First-principles data

## (101) surface of α-cristobalite SiO2 with 4.9 Q³ silanols/nm², band of the Si-O stretch of OH bonded to Si (mixed with the bend of OH bonded to Si; motion of the slab's own bonds; 5 modes per cell) at the reacting site before the step O-SiMe3* + HfCl4 → O-HfCl3* + SiMe3Cl (earlier: SiMe3(NMe2) binds at O-H and loses NMe2 as HNMe2), cell area 1.6 nm²
r2SCAN+rVV10 results
mean length of the stretching bonds: 1.629 Å
Cartesian force constant between the bond's two atoms (along the bond): 26.4 eV/Å²
share of the named motion in the band: 52 %

## amorphous-phase InGaZnO4, metal atom (of those within 4 Å) whose 1s level changes most at interstitial H (charge +1)
r²SCAN results
remark: such values missed their lab check; a learned potential made the glass; some sites include a lasting rearrangement of the glass
size of the quadrupole coupling C_Q of ⁷¹Ga (mean over 26 sites where that is Ga): 17.2 MHz
size of the quadrupole coupling C_Q of ⁷¹Ga (lowest of 26 sites where that is Ga): 9.2 MHz
size of the quadrupole coupling C_Q of ⁷¹Ga (highest of 26 sites where that is Ga): 30.4 MHz
scatter (1σ) of the size of the quadrupole coupling C_Q of ⁷¹Ga (over 26 sites where that is Ga): 5.2 MHz
size of the quadrupole coupling C_Q of ⁷¹Ga (mean over the 18 sites where it's bonded to 4 O): 17.3 MHz

## regular Si-O bond near the interface of amorphous SiO2 on β-Ga2O3(-201), 1.7 Å into the amorphous SiO2 from interface 1, total charge 0, reaction: Si-O + HF → Si-F + H-O
r²SCAN results
remark: one path at one site in one model; the bonds that change differ from those named; an end point may not be fully relaxed; the top is that of the reactants' approach, before the bond breaks; the reactants have a lower arrangement; only H's modes are counted; not checked against measurements
zero-point correction to the forward barrier (with hydrogen): -0.027 eV
zero-point correction to the forward barrier (with deuterium): -0.019 eV
zero-point correction to the reverse barrier (with hydrogen): 0.044 eV
zero-point correction to the reverse barrier (with deuterium): 0.031 eV
zero-point correction to the reaction energy (with hydrogen): -0.070 eV
zero-point correction to the reaction energy (with deuterium): -0.050 eV

## BN (P63mc), wurtzite structure, in tension along [2-1-10], other stresses relaxed
r²SCAN results
true tensile stress (at 15% tensile strain): 84.4 GPa

## monoclinic gallium oxide, point defect Pt_Ga, charge 0, spin 1/2, on the Ga site with 6 O at a mean 2.00 Å, about C1 symmetry, nucleus: O with 3 Ga at 1.84 to 2.01 Å and 1 Pt at 2.29 Å, 2.29 Å from the atom with the most spin
DD-PBE0 on HSE06 geometries results
isotropic ¹⁷O hyperfine coupling a: -97.7 MHz
axial ¹⁷O hyperfine coupling b (A∥ = a + 2b): -21.5 MHz
quadrupole coupling eQVzz/h of ¹⁷O: -2.52 MHz
net spin on the atom (in its Voronoi cell): 0.132 electrons

## adsorbate-free Rh(111) surface, ordered monolayer of the phosphonic acid C8H19O3P (R-PO(OH)2 → RPO3H* + ½ H2, R = octyl), coverage 3.22 molecules nm⁻², 1 per surface cell
BEEF-vdW on rev-vdW-DF2 geometries results
remark: this kind of calculation missed its lab check; such changes were mostly too negative
change in work function on coating: -1.25 eV

## wurtzite ZnO (P63mc), Pd on Zn's site, in its lowest form at each charge
HSEsol results
remark: not checked against measurements
lowest principal value of the elastic dipole (positive if it expands the crystal) (charge -1, Fermi level at the valence band top): 3.1 eV
middle principal value of the elastic dipole (positive if it expands the crystal) (charge -1, Fermi level at the valence band top): 4.2 eV
highest principal value of the elastic dipole (positive if it expands the crystal) (charge -1, Fermi level at the valence band top): 7.7 eV

## Ti2N (P42/mnm), Sc migration by the vacancy mechanism, on Ti's site, paired with a vacancy of Ti
optB86b-vdW on r2SCAN geometries results
remark: not checked against measurements; activation energies built on it missed their lab check
migration barrier (in all three dimensions): 2.27 eV
top of the highest hop in which the guest moves (above the lowest guest-vacancy pair): 1.57 eV

## gallium phosphide (GaP) (F-43m), PKA on the Ga sublattice, primary knock-on atom with 4 bonds to P, given 17.2 eV of kinetic energy along [-1 -0.72 0.65], 11° from head-on with a bonded neighbor, aimed 0.5 Å wide of the P atom 2.3 Å ahead, one 144-atom simulation at 0 K
PBEsol on r2SCAN geometries results
remark: not checked against measurements
energy stored in the relaxed damage: 2.62 eV

## rutile GeO2, clean (110) surface, ordered monolayer of the sulfonic acid C10H5F17O3S (R-SO3H → RSO3* + H*, R = 1H,1H,2H,2H-perfluorodecyl, H* on a surface anion)
rev-vdW-DF2 results
remark: not checked against measurements; sensitive to the slab's thickness; a small difference, which magnifies errors
reaction energy per added molecule (on going from 2.24 to 2.80 per nm², negative if favourable): -2.8 eV
reaction energy per added molecule (on going from 2.80 to 3.74 per nm², negative if favourable): -1.4 eV

## shorted capacitor of tetragonal (P42/nmc) ZrO2 (100) between O-ended RuO2(100) electrodes, 8 cation planes thick, clamped to the polar phase's lattice, pseudocubic indices, fourfold axis in the plane along the polar phase's long axis, rutile RuO2 strained to fit the film, single domain
PBEsol with a finer k-mesh on r2SCAN+rVV10 geometries results
remark: not checked against measurements; an electrode reconstructed; an interface reacted; an electrode reconstructed in the reference capacitor; the film didn't stay polar in the reference capacitor
energy relative to the same capacitor with a film that started polar: -9 meV per formula unit

## amorphous Al2O3 with 7.2 OH per nm², loss peak (mostly the O-H stretch of hydrogen-bonded OH bonded to two Al; the lower in wavenumber of 2 such) in the infrared difference spectrum (after less before, reacting groups only, field normal to the surface, 20 cm-1 line width) of the step O-H* + HfCl4 → O-HfCl3* + HCl, 1.1 nm² cell
r2SCAN+rVV10 results
remark: not checked against measurements; one small patch, and a learned potential made the glass; other bonds also changed, which the equation doesn't show; the product may have lower forms
infrared intensity lost (per cell, as that of one line of the same height): 51 km/mol